Formula, System, Method, Remark, Result
the aqueous reaction H2O + H14Si9 (SMILES [SiH2]1[SiH]2[SiH2][SiH]3[SiH2][SiH]1[SiH2][SiH]3[SiH2]2) → H16OSi9 (SMILES O[SiH]1[SiH2][SiH]2[SiH2][SiH]([SiH3])[SiH2][SiH]1[SiH2]2), "undissociated molecules at 1 mol/L in pure water, no explicit solvent", ωB97M-V/C-PCM//B3LYP-D4, checked against only a few measurements, Gibbs free energy change for the reaction at 25 °C -38.5 kJ mol⁻¹
the aqueous reaction HF + Si(OH)3(OGa(OH)2(H2O)) → Si(OH)4 + GaF(OH)2(H2O), "undissociated molecules at 1 mol/L in pure water, no explicit solvent", ωB97M-V/SMD//B3LYP-D4, checked against only a few measurements; the continuum hydrates HF too weakly, Gibbs free energy change for the reaction at 25 °C -30.7 kJ mol⁻¹; ΔE_rxn (electronic) -13.9 kJ mol⁻¹
aqueous reaction C6H15FSi4 (SMILES F[Si]12C[SiH]3C[SiH](C[SiH](C3)C1)C2) + H2O → C6H17FOSi4 (SMILES C[SiH]1C[SiH]2C[SiH](C1)C[Si](O)(F)C2), "pure water as a continuum only, non-dissociated solutes at 1 mol/L", PBE0-D3(BJ)/SMD//B3LYP-D4, checked against only a few measurements, Gibbs free energy change for the reaction at 25 °C -53.9 kJ mol⁻¹
the aqueous reaction HBr + InCl2(SbH2)(H2O) → InBrCl2(H2O) + SbH3, "undissociated molecules at 1 mol/L in pure water, no explicit solvent", DLPNO-CCSD(T)/CBS//B3LYP-D4 plus ωB97M-V/SMD solvation, checked against only a few measurements, Gibbs free energy change for the reaction at 25 °C -30.1 kJ mol⁻¹
the aqueous reaction HF + SiH2F(GeH3) → SiHF2(GeH3) + H2, "undissociated molecules at 1 mol/L in pure water, no explicit solvent", LC-ωPBE-D3(BJ)/SMD//B3LYP-D4, checked against only a few measurements; the continuum hydrates HF too weakly, Gibbs free energy change for the reaction at 25 °C -104.2 kJ mol⁻¹
conversion of Al(OH)2(OAlF2(H2O))(H2O) into AlF3(H2O) and Al(OH)3(H2O) by reaction with HF in water, "pure water as a continuum only, non-dissociated solutes at 1 mol/L", r²SCAN-D4/SMD//B3LYP-D4, checked against only a few measurements; the continuum hydrates HF too weakly, Gibbs free energy change for the reaction at 25 °C -12.7 kJ mol⁻¹
reaction HF + [Si(OH)3(BH3)]⁻ → SiF(OH)3 + [BH4]⁻ in aqueous solution, "pure water as a continuum only, non-dissociated solutes at 1 mol/L", ωB97M-V/SMD//B3LYP-D4, "ωB97M-V favors borates' fluorination far too much, to judge by measurements; the continuum hydrates HF too weakly", Gibbs free energy change for the reaction at 25 °C -143.2 kJ mol⁻¹; ΔE_rxn (electronic) -135.2 kJ mol⁻¹
process NH2OH + Si(OH)(OSiH3)3 → Si(ONH2)(OSiH3)3 + H2O in the aqueous phase, "pure water as a continuum only, non-dissociated solutes at 1 mol/L", DLPNO-CCSD(T)/CBS//B3LYP-D4 plus ωB97M-V/SMD solvation, checked against only a few measurements, Gibbs free energy change for the reaction at 25 °C 11.0 kJ mol⁻¹
process HF + Si(GeH3)4 → SiF(GeH3)3 + GeH4 in the aqueous phase, "pure water as a continuum only, non-dissociated solutes at 1 mol/L", LC-ωPBE-D3(BJ)/SMD//B3LYP-D4, checked against only a few measurements; the continuum hydrates HF too weakly, Gibbs free energy change for the reaction at 25 °C -60.0 kJ mol⁻¹
conversion of H2O + Ti(NH2)3(NHTi(NH2)3) to Ti(NH2)4 + Ti(OH)(NH2)3 in water, "pure water as a continuum only, non-dissociated solutes at 1 mol/L", r²SCAN-D4/SMD//B3LYP-D4, checked against only a few measurements, Gibbs free energy change for the reaction at 25 °C -88.4 kJ mol⁻¹
process HF + SiF2(OH)(OSiF3) → SiF4 + SiF2(OH)2 in the aqueous phase, "pure water as a continuum only, non-dissociated solutes at 1 mol/L", ωB97M-V/C-PCM//B3LYP-D4, checked against only a few measurements, Gibbs free energy change for the reaction at 25 °C -19.7 kJ mol⁻¹
the aqueous reaction HF + Ti(OH)2(OOH)(NHTi(OH)3) → TiF(OH)2(OOH) + Ti(OH)3(NH2), "undissociated molecules at 1 mol/L in pure water, no explicit solvent", LC-ωPBE-D3(BJ)/SMD//B3LYP-D4, checked against only a few measurements; the continuum hydrates HF too weakly, Gibbs free energy change for the reaction at 25 °C -95.6 kJ mol⁻¹